Q: What does transition-state theory on RPBE//r²SCAN+rVV10 give for the reaction H* + H* → H2(g) (recombinative desorption) at neighbouring atoms of two dimers in one row (Ge-H and Ge-H) on H-covered Si(001)-2×1, with its top layer of Ge (A = 2.36 nm² per surface cell) (remark: r2SCAN+rVV10 missed its lab check on barriers)?
A: The log₁₀ of the first-order rate constant for barrier crossing at 400 °C, in s⁻¹ is 3.9, the log₁₀ of the first-order rate constant for barrier crossing at 600 °C, in s⁻¹ is 6.3, the log₁₀ of the first-order rate constant for barrier crossing at 800 °C, in s⁻¹ is 7.9 and the log₁₀ of the first-order rate constant for barrier crossing at 1000 °C, in s⁻¹ is 8.9.

Q: What does transition-state theory on HSE06-D3(BJ)//r²SCAN+rVV10 give for the reaction SiH2Cl* → SiH2* + Cl* (decomposition of an adsorbed fragment; the group's Cl moves to a surface Si atom that is three or more bonds from its site, and its Si atom bonds to a surface Si atom that is two bonds from its site) at the two atoms of one dimer (Si-SiH2Cl and Si-Cl) on otherwise clean Si(001)-2×1, strained by +3.0% in its plane (2.51 nm² cell) (remark: r2SCAN+rVV10 missed its lab check on barriers; a bare dimer is flat rather than buckled in some state; on this stretched face a flat dimer may be lower; the path was followed in a higher electronic state)?
A: The log₁₀ of the first-order rate constant for crossing the barrier from an intermediate, in s⁻¹, at 400 °C is 5.6, the log₁₀ of the first-order rate constant for crossing the barrier from an intermediate, in s⁻¹, at 600 °C is 7.1, the log₁₀ of the first-order rate constant for crossing the barrier from an intermediate, in s⁻¹, at 800 °C is 8.0 and the log₁₀ of the first-order rate constant for crossing the barrier from an intermediate, in s⁻¹, at 1000 °C is 8.6.

Q: What does transition-state theory on HSE06-D3(BJ)//r²SCAN+rVV10 give for the reaction GeH2* → GeH* + H* (decomposition of an adsorbed fragment; the group's H moves to a surface Ge atom that is two bonds from its site) bridging the two atoms of one dimer (Ge and Ge) on otherwise uncovered germanium (001) surface with 2×1 periodicity (A = 2.56 nm² per surface cell) (remark: r2SCAN+rVV10 missed its lab check on barriers)?
A: The log₁₀ of the first-order rate constant for barrier crossing at 300 °C, in s⁻¹ is 3.8, the log₁₀ of the first-order rate constant for barrier crossing at 400 °C, in s⁻¹ is 5.2 and the log₁₀ of the first-order rate constant for barrier crossing at 500 °C, in s⁻¹ is 6.2.

Task: estimate the transition-state theory on rev-vdW-DF2//r²SCAN+rVV10 result for the etch step (*O)3ZrF + HCl(g) → (*O)2ZrClF···*OH (HCl adding across the Zr-O back bond; Zr in place of the reacting Si atom) on α-cristobalite SiO2(101) surface with 4.9 single silanols/nm² (simulation cell of 1.63 nm²) (remark: r2SCAN+rVV10 missed its lab check on barriers; a lower adsorbed state, with the proton already passed, may exist).
Answer: log base 10 of the per-second reaction rate constant of the adsorbed species at 25 °C 8.9, log base 10 of the per-second reaction rate constant of the adsorbed species at 250 °C 10.2 and log base 10 of the per-second reaction rate constant of the adsorbed species at 600 °C 10.9

Task: estimate the transition-state theory on ωB97M-V//r²SCAN+rVV10 result for the reaction N-H* + SiH(NMe2)3 → N-SiH(NMe2)2* + HNMe2 (first ligand exchange) on (0001) surface of β-Si3N4 covered by 6.0 NH2 and 6.0 NH per nm² (A = 1.50 nm² per surface cell) (remark: r2SCAN+rVV10 missed its lab check on barriers).
Answer: log10[k(100 °C)/s⁻¹], starting from the adsorbed state -7.7, log10[k(200 °C)/s⁻¹], starting from the adsorbed state -3.4, log10[k(300 °C)/s⁻¹], starting from the adsorbed state -0.7 and log10[k(400 °C)/s⁻¹], starting from the adsorbed state 1.3

Task: estimate the transition-state theory on r²SCAN+rVV10 result for the reaction CH3* + H* → CH4(g) (recombinative desorption) at an atom of a step's edge and a top atom bonded to it (Si-CH3 and C-H) on 4H-SiC(000-1) with bilayer-height steps and H termination away from the reaction site (A = 2.62 nm² per surface cell) (remark: this method missed its lab check on barriers).
Answer: log₁₀ of the first-order rate constant for barrier crossing at 1100 °C, in s⁻¹ 1.6, log₁₀ of the first-order rate constant for barrier crossing at 1350 °C, in s⁻¹ 3.4 and log₁₀ of the first-order rate constant for barrier crossing at 1600 °C, in s⁻¹ 4.8

Task: estimate the transition-state theory on rev-vdW-DF2//r²SCAN+rVV10 result for the etch step *Rh + *F → RhF(g) (the Rh is an adatom, and takes F from the terrace) on Rh(111) with its terrace covered by 1.0 F per nm² (surface area of 0.99 nm² per cell) (remark: not checked against measurements; its electronic state is in doubt; r2SCAN+rVV10's magnetism here may be an artefact; the products lie above the transition state; the saddle may be that of another motion).
Answer: log10 of the barrier-crossing rate constant in s⁻¹ at 25 °C 11.0, log10 of the barrier-crossing rate constant in s⁻¹ at 250 °C 11.8 and log10 of the barrier-crossing rate constant in s⁻¹ at 600 °C 12.2

Task: estimate the transition-state theory on HSE06-D3(BJ)//r²SCAN+rVV10 result for the reaction Sn (adatom) + Si (top layer) → Sn (top layer) + Si (adatom) (an adatom's exchange into the top layer) on bare Si(001)-(2×1) surface, biaxial strain −3.0% (A = 2.22 nm² per surface cell) (remark: not checked against measurements).
Answer: log₁₀ of the first-order rate constant for barrier crossing at 400 °C, in s⁻¹ 0.5, log₁₀ of the first-order rate constant for barrier crossing at 600 °C, in s⁻¹ 3.3, log₁₀ of the first-order rate constant for barrier crossing at 800 °C, in s⁻¹ 5.1 and log₁₀ of the first-order rate constant for barrier crossing at 1000 °C, in s⁻¹ 6.3

Q: What does transition-state theory on ωB97M-V//r²SCAN+rVV10 give for the reaction N-AlMe(OiPr)* + NH3 → N-Al(NH2)(OiPr)* + CH4 (co-reactant's ligand exchange; following N-H* + AlMe2(OiPr) → N-AlMe(OiPr)* + CH4; the grafted Al is bonded to one N and one NH2 of the surface) on AlN(10-10), outermost Al atoms each bonded to one NH2, outermost N atoms each bonded to one H (A = 0.93 nm² per surface cell) (remark: r2SCAN+rVV10 missed its lab check on barriers; a lower path may exist)?
A: The log10[k(300 °C)/s⁻¹], starting from the adsorbed state is -6.2 and the log10[k(400 °C)/s⁻¹], starting from the adsorbed state is -3.3.

Task: estimate the transition-state theory on RPBE//r²SCAN+rVV10 result for the reaction O-H* + (O)2HfCl2* → (O)3HfCl* + HCl (later ligand exchange; following O-H* + HfCl4 → O-HfCl3* + HCl and then O-H* + O-HfCl3* → (O)2HfCl2* + HCl; the grafted Hf is bonded to three O of the surface; one surface proton has also moved) on hydroxylated monoclinic HfO2(001), with 7.6 bridging OH per nm² (1.06 nm² cell) (remark: r2SCAN+rVV10 missed its lab check on barriers; may be largely strain; the products lie above the transition state; the saddle may be that of another motion).
Answer: log₁₀ of the first-order rate constant for barrier crossing at 100 °C, in s⁻¹ 4.3, log₁₀ of the first-order rate constant for barrier crossing at 200 °C, in s⁻¹ 6.4, log₁₀ of the first-order rate constant for barrier crossing at 300 °C, in s⁻¹ 7.7 and log₁₀ of the first-order rate constant for barrier crossing at 400 °C, in s⁻¹ 8.7